DFT results

Calculations on β-MoTe₂(001) grown on rhombohedral RbNdO₂(0001) with r²SCAN+rVV10 yield a smallest cross-interface atomic separation of 3.78 Å and a dipole potential step across the interface of 2.93 eV.
Calculations on IrZn on amorphous Al2O3 with r²SCAN with HSE06 band edges (remark: a learned potential made the glass; doubtful) yield a p-type barrier height of 4.18 eV.
With a dielectric-dependent hybrid with spin–orbit coupling, we obtain for the interface of KNb0.5Ta0.5O3 with AgNbO3 grown on KNb0.5Ta0.5O3(001) (remark: this method failed a lab check: barrier for electrons) a barrier height for electrons going from KNb0.5Ta0.5O3 to AgNbO3 of -0.287 eV.
Calculations on the Cd/AlP(110) interface with r²SCAN yield an interface energy of 0.907 J/m^2.